- Y2NiGa (P4/mmm): GGA-PBEsol resistivity times mean free path, ρλ (in the basal plane) 14.13 10⁻¹⁶ Ω m², resistivity times mean free path, ρλ (along c) 21.72 10⁻¹⁶ Ω m², Poisson's ratio (Hill average) 0.303, longitudinal speed of sound in a polycrystal 4.542 km/s, transverse speed of sound in a polycrystal 2.414 km/s, elastic Debye temperature 294.4 K
- CdPdAu6 (I4/mmm): r²SCAN lattice constant a 4.083 Å, lattice constant c 16.68 Å, density 16.72 g/cm³, mean distance to the nearest neighbour 2.888 Å, shortest distance from Cd to its first shell of neighbours 2.887 Å, longest distance from Cd to its first shell of neighbours 2.899 Å